Computed values

O_i defect in amorphous Ga-Zn oxide, cation ratio Ga:Zn = 5:1, site relaxing to a peroxide at q = 0, d(O–Ga) = 2.00 Å and d(O–Zn) = 2.32 Å on the first O, d(O–Ga) = 1.89, 1.93 Å on the second by HSE06 (remark: a learned potential made the glass; not checked against measurements, and a related check on crystals missed; a single hole may be bound too weakly; one site in one model) -> defect correlation energy U_eff -1.16 eV